First-principles data

We ran ωB97M-V//r2SCAN+rVV10 on trimethoxy(phenyl)silane adsorbed on amorphous SiO2 with 4.1 OH per nm² (1.45 nm² cell) (remark: not checked against measurements; one patch of a glass that a learned potential made; the slab has a lower form) and found that its non-dissociative adsorption energy (negative if bound) is -1.53 eV.